- Mg-doped 3C-SiC (F-43m) with 3.12% of the Si sites substituted (1.5×10²¹ cm⁻³), periodic dopants in charge state q = 0, undoped lattice parameters from r2SCAN, w/o SOC: HSE06 on r2SCAN geometries (remark: not checked against measurements; the valence band edge is ill-defined) theoretical mean position of the lowest impurity band in the minority spin channel within the gap above E_VBM 0.38 eV, theoretical bottom of the lowest in-gap impurity band (minority spin) above the VBM 0.27 eV, theoretical upper band edge of the lowest minority-channel dopant band within the bandgap, referenced to the VBM 0.98 eV, filling of the lowest minority-spin impurity-derived band between the VBM and CBM 100 %, Mg character of the lowest minority spin in-gap impurity band 7 %, weight of the lowest minority-spin in-gap impurity band on the atoms neighboring Mg 51 %